Calculated properties

* a-GaZnO (Ga:Zn = 5:1), Ga atom (bonded to 5 O; 3.97 Å from the defect) at interstitial H (charge -1; as a hydroxyl; nearest metals Ga at 2.4 Å, Ga at 2.5 Å, Ga at 2.6 Å, Ga at 3.1 Å and Ga at 3.2 Å): HSE06 on r²SCAN geometries (remark: such values missed their lab check; a learned potential made the glass; metals trap two of the electrons; includes a lasting rearrangement of the glass) ⁷¹Ga quadrupolar coupling constant C_Q 12.2 MHz
* amorphous In-Ga oxide (In:Ga = 1:5), Ga atom (bonded to 4 O; 2.70 Å from the defect) at an O vacancy (charge 0; the missing O was bonded to 1 In and 2 Ga; nearest metals Ga at 1.4 Å, In at 2.0 Å, Ga at 2.7 Å, Ga at 2.9 Å and Ga at 3.3 Å): LAK on r²SCAN geometries (remark: such values missed their lab check; a learned potential made the glass) ⁷¹Ga quadrupolar coupling constant C_Q 19.2 MHz
* a-GaZnO (Ga:Zn = 2:1), Ga atom (bonded to 4 O at 1.78 to 1.92 Å), quenched, defect-free, sample ID 6: HSE06 on r²SCAN geometries (remark: such values missed their lab check; a learned potential made the glass) ⁷¹Ga quadrupolar coupling constant C_Q -31.2 MHz
* Ga<sub>2</sub>O<sub>3</sub> in the amorphous state, Ga atom (bonded to 5 O; 3.78 Å from the defect) at an O vacancy holding one H (charge +1; as H on metal; the missing O was bonded to 3 Ga; nearest metals Ga at 1.9 Å, Ga at 1.9 Å, Ga at 2.2 Å, Ga at 3.2 Å and Ga at 3.4 Å): r2SCAN meta-GGA (remark: such values missed their lab check; a learned potential made the glass) ⁷¹Ga quadrupolar coupling constant C_Q -10.8 MHz, quadrupole asymmetry parameter η 0.85